Simulation summary

| Formula | Symmetry | Functional | Average electron effective mass [mₑ] |
|---|---|---|---|
| Sc4AlInN6 | Cmmm | mTASK | 0.34 |